Computed values

K2Pd5Se6 (P-3m1) (element: Pd) was studied in r2SCAN, where its average screening contribution to the Pd 3d5/2 shift equals 0.53 eV.